DFT results

Task: estimate the AM05 result for Ti<sub>4</sub>As<sub>5</sub> [I4/m].
Answer: density of states within about 0.2 eV of the Fermi level 0.450 states/eV per atom

Task: estimate the PBEsol result for W<sub>5</sub>Ta<sub>4</sub> [C2/m] (lattice fixed to that of W<sub>5</sub>Mo<sub>4</sub>).
Answer: density of states within about 0.2 eV of the Fermi level 0.500 states/eV per atom

Task: estimate the r2SCAN+SOC result for PtSnTe<sub>3</sub>S [P3m1].
Answer: density of states within about 0.2 eV of the Fermi level 0.484 states/eV per atom

Task: estimate the PBEsol result for Y<sub>2</sub>AsTe [R-3m] (lattice fixed to that of Sc<sub>2</sub>AsTe).
Answer: density of states within about 0.2 eV of the Fermi level 0.314 states/eV per atom and mean Fermi velocity 7.311 10⁵ m/s

Task: estimate the r²SCAN result for Zr<sub>5</sub>CN<sub>4</sub> [P-6m2] (lattice fixed to that of Nb<sub>5</sub>CN<sub>4</sub>).
Answer: density of states within about 0.2 eV of the Fermi level 0.514 states/eV per atom

Q: What does WC give for Ga2NP [P3m1] (remark: doubtful: the average over energy may be far from the value at the Fermi level itself, and can even change the other way)?
A: The density of states within about 0.2 eV of the Fermi level is 0.087 states/eV per atom.

Task: estimate the MS2 result for MgZrPdAl [F-43m] (lattice fixed to that of MgZrPdZn).
Answer: density of states within about 0.2 eV of the Fermi level 0.424 states/eV per atom and mean Fermi velocity 5.236 10⁵ m/s

Q: What does mBEEF give for Ni<sub>3</sub>In<sub>2</sub>Se<sub>2</sub> shandite?
A: The density of states within about 0.2 eV of the Fermi level is 0.483 states/eV per atom.

Q: What does HSE06 give for PdNiP [P-62m] (lattice fixed to that of FeNiP)?
A: The density of states within about 0.2 eV of the Fermi level is 0.301 states/eV per atom.

Task: estimate the rev-vdW-DF2 result for NbVMo2 [Fm-3m].
Answer: density of states within about 0.2 eV of the Fermi level 0.675 states/eV per atom and mean Fermi velocity 6.790 10⁵ m/s

Q: What does WC give for FeIr2Rh [I-4m2] (at 4 GPa)?
A: The density of states within about 0.2 eV of the Fermi level is 1.069 states/eV per atom, the mean Fermi velocity is 3.530 10⁵ m/s, the spin polarisation near the Fermi level is 5.24 % and the largest spin moment on one atom is 2.574 μB.

Task: estimate the PBEsol result for CrAg<sub>3</sub>S<sub>4</sub> [P-43m].
Answer: density of states within about 0.2 eV of the Fermi level 0.468 states/eV per atom, spin polarisation near the Fermi level 74.59 %, shear modulus (Hill average) 9.63 GPa, Young's modulus (Hill average) 26.03 GPa, elastic constant C11 51.14 GPa and elastic constant C12 18.21 GPa

Q: What does LAK give for VTa<sub>2</sub> [P-3m1] (lattice fixed to that of VMo<sub>2</sub>)?
A: The density of states within about 0.2 eV of the Fermi level is 1.307 states/eV per atom and the mean Fermi velocity is 3.661 10⁵ m/s.

Q: What does r²SCAN give for Ni5Li [P4/mmm]?
A: The density of states within about 0.2 eV of the Fermi level is 0.978 states/eV per atom, the spin polarisation near the Fermi level is -72.25 % and the largest spin moment on one atom is 0.788 μB.

Task: estimate the HSE06 result for Zr2Si2TeSe [P4mm] (+2% biaxial strain in the (110) plane).
Answer: density of states within about 0.2 eV of the Fermi level 0.113 states/eV per atom, energy relative to the unstrained cell 7.462 meV/atom and mean in-plane stress, positive in tension 2.806 GPa

Task: estimate the HSE06 result for VPt [P2<sub>1</sub>/m].
Answer: density of states within about 0.2 eV of the Fermi level 0.746 states/eV per atom and mean Fermi velocity 4.166 10⁵ m/s

Task: estimate the PBEsol result for BaNiGa [P-6m2].
Answer: density of states within about 0.2 eV of the Fermi level 0.931 states/eV per atom, mean Fermi velocity 3.587 10⁵ m/s, Drude plasma energy (mean over directions) 4.253 eV, Drude plasma energy (in the basal plane) 4.581 eV, Drude plasma energy (along c) 3.506 eV and resistivity times mean free path, ρλ (mean over directions) 13.68 10⁻¹⁶ Ω m²

Q: What does r²SCAN give for Ta<sub>3</sub>Cr [Immm]?
A: The density of states within about 0.2 eV of the Fermi level is 0.918 states/eV per atom and the mean Fermi velocity is 4.371 10⁵ m/s.

Task: estimate the PBEsol result for SrRhAs [P6<sub>3</sub>/mmc].
Answer: density of states within about 0.2 eV of the Fermi level 0.909 states/eV per atom, shear modulus (Hill average) 31.16 GPa, Young's modulus (Hill average) 82.88 GPa, elastic constant C11 166.4 GPa, elastic constant C12 110.1 GPa and elastic constant C13 40.91 GPa

Task: estimate the r2SCAN+SOC result for In2Al2N3Sb [Pm] (+3% biaxial strain in the (100) plane).
Answer: density of states within about 0.2 eV of the Fermi level 0.110 states/eV per atom, energy relative to the unstrained cell 18.51 meV/atom and mean in-plane stress, positive in tension 5.761 GPa

Q: What does WC give for ZrV<sub>3</sub>C<sub>2</sub>N<sub>2</sub> [Pmmm]?
A: The density of states within about 0.2 eV of the Fermi level is 0.588 states/eV per atom.

Task: estimate the HSE06 result for HfNb<sub>5</sub>Pd<sub>2</sub> [Immm] (+2% equibiaxial strain in (100), other strain components zero).
Answer: density of states within about 0.2 eV of the Fermi level 0.867 states/eV per atom, energy relative to the unstrained cell 15.69 meV/atom and mean in-plane stress, positive in tension 6.784 GPa

Q: What does HSE06 give for TiSe [P-6m2]?
A: The density of states within about 0.2 eV of the Fermi level is 0.116 states/eV per atom.

Task: estimate the HSE06 result for ZrZnGa [C2/m] (lattice fixed to that of ZrAuGa).
Answer: density of states within about 0.2 eV of the Fermi level 0.284 states/eV per atom

Task: estimate the HSEsol result for Y<sub>3</sub>SbSe<sub>2</sub> [Immm].
Answer: density of states within about 0.2 eV of the Fermi level 0.361 states/eV per atom

Q: What does PBEsol give for Cu2Te2Se [C2/m] (on the lattice of Ag2Te2Se)?
A: The density of states within about 0.2 eV of the Fermi level is 0.682 states/eV per atom.

Q: What does r²SCAN give for PdGe [P4/nmm]?
A: The density of states within about 0.2 eV of the Fermi level is 0.220 states/eV per atom and the mean Fermi velocity is 7.784 10⁵ m/s.

Q: What does HSE06 give for TiIrRhPt [Pmmm]?
A: The density of states within about 0.2 eV of the Fermi level is 0.302 states/eV per atom, the mean Fermi velocity is 7.111 10⁵ m/s, the shear modulus (Hill average) is 184.2 GPa, the Young's modulus (Hill average) is 457.1 GPa, the Poisson's ratio (Hill average) is 0.241 and the longitudinal speed of sound in a polycrystal is 5.848 km/s.

Q: What does PBEsol give for Ba<sub>2</sub>Pd<sub>3</sub>P [Pmm2]?
A: The density of states within about 0.2 eV of the Fermi level is 0.516 states/eV per atom, the shear modulus (Hill average) is 21.01 GPa, the Young's modulus (Hill average) is 57.01 GPa, the Drude plasma energy (mean over directions) is 3.166 eV, the resistivity times mean free path, ρλ (mean over directions) is 23.65 10⁻¹⁶ Ω m² and the Poisson's ratio (Hill average) is 0.356.

Q: What does HSE12s give for Zr<sub>2</sub>Se [P-3m1]?
A: The density of states within about 0.2 eV of the Fermi level is 0.276 states/eV per atom and the mean Fermi velocity is 3.980 10⁵ m/s.

Task: estimate the rSCAN result for InGeSb [P6<sub>3</sub>mc] (lattice fixed to that of InSnSb).
Answer: density of states within about 0.2 eV of the Fermi level 0.343 states/eV per atom

Task: estimate the r2SCAN-L result for TaRuCu [I4mm].
Answer: density of states within about 0.2 eV of the Fermi level 0.528 states/eV per atom and mean Fermi velocity 1.873 10⁵ m/s